compound	case	theory	remark	core-level W 4f7/2 binding energy (from the Fermi level, calibrated to one measured line) [eV]	core-level W 4f7/2 binding-energy shift (relative to the substrate's own line) [eV]
clean W(110) surface	surface W atom (bonded to 10 W, and to Si of the adsorbate; level with the adsorbate-free surface's top heavy atom) beside reacted SiMe2(NMe2)2 (split into C5H15N2Si (on W) and CH3 (on W)), coverage 0.88 × 10¹⁴ cm⁻²	RPBE ΔSCF on r2SCAN+rVV10 geometries	its lab check passed, but had no case like this; other products may be lower	30.96	-0.43